With revTPSS, we obtain for tetragonal Ta₄VWMn₂ (space group P4/mmm) ((1,1) superlattice) a theoretical energy band gap of 0.00 eV. Calculations on monoclinic Pd₂NiPtSi₂ (space group P2₁/m) ((2,2) superlattice) with hybrid DFT (HSE06) yield a theoretical energy band gap of 0.00 eV. With revM11, we obtain for Mg2ZnCdSSe3 (space group Cm) (1 + 1 superlattice) a theoretical energy band gap of 7.21 eV. With PBEsol+D3(BJ), we obtain for a freestanding sheet of ordered GaTe₀.₅Se₀.₅ (bilayer, 180° twist, Se on top of Te) a theoretical energy band gap of 0.95 eV. With MS0, we obtain for Hf2Zr2RuRh3 (space group Amm2) (1 + 1 superlattice) a theoretical energy band gap of 0.00 eV. With hybrid DFT (HSE06), we obtain for tetragonal ordered TiMoGe₀.₅Si₀.₅ (space group P4mm) a theoretical energy band gap of 0.00 eV. With HISS, we obtain for tetragonal MnCu₄ZnInGa (space group P4mm) ((2,2) superlattice) a theoretical energy band gap of 0.00 eV. With TASK, we obtain for orthorhombic ZnSiSbAs (space group I2₁2₁2₁) ((1,1) superlattice) a theoretical energy band gap of 1.23 eV.